DFT results

coherent, periodic (111) multilayer of perovskite-phase BaTiO3 and BaZrO3, period of 3 + 1 cation planes, relaxed to zero stress by r²SCAN+rVV10 (remark: not checked against measurements) => energy relative to 0.75 perovskite BaTiO3 + 0.25 perovskite BaZrO3 17.4 meV per formula unit